PBEsol run on Hf2Zr3CrN6 (P-3m1, no. 164), molybdenum replacing hafnium, 1 in 6 (remark: doubtful) finished: net spin magnetic moment per cell = 5.724 μ_B
r²SCAN run on BaAlSnH (P3m1, no. 156), neutral vacancy on the tin sublattice, 36-atom cell (remark: doubtful) finished: net spin magnetic moment per cell = 0.500 μ_B, largest local magnetic moment (spin contribution) = 0.011 μ_B
PBEsol run on NiV2O6 (C2/c, no. 15), neutral vacancy on the vanadium sublattice, 36-atom cell (remark: doubtful: the cell isn't fully relaxed) finished: net spin magnetic moment per cell = 7 μ_B, largest local magnetic moment (spin contribution) = 1.524 μ_B
HSE06+D3(BJ) run on 3R-MoS2, germanium replacing molybdenum, 1 in 16 (remark: doubtful) finished: net spin magnetic moment per cell = 2 μ_B